Simulation summary

crystal  space group  theory  remark  enthalpy of mixing ΔH<sub>mix</sub> from the Immm end members LiC and NaC [meV atom⁻¹]
ordered Na<sub>0.75</sub>Li<sub>0.25</sub>C  Pmm2  MACE-MPA-0+D3(BJ) (machine-learned potential)  doubtful: the cell and its end members may not have kept one structure  40.71